Within PBEsol ΔSCF on HSE06 geometries, a Si atom (bonded to 3 Si at 2.35 to 2.42 Å; 2.0 Å from the defect's centre; 3.9 Å into the Si from the interface) at a Si vacancy (charge 0; 4.8 Å into the Si from the interface) in a stack of SiO2 on Si(001) (model 3) (remark: atoms' shifts narrowly missed their lab check; one small model of the interface; the frozen core made Si's shifts 12% too large in test molecules) is found to have a ΔE_B(Si 2p) referenced to the mean E_B inside the Si without the defect of 0.21 eV, a Si 2p core-level shift in the initial-state approximation, relative to the average for atoms inside the silicon in the absence of the defect of 0.44 eV and a core-hole relaxation contribution to the Si 2p photoelectron binding-energy shift, with zero at the mean line inside the defect-free silicon of -0.23 eV.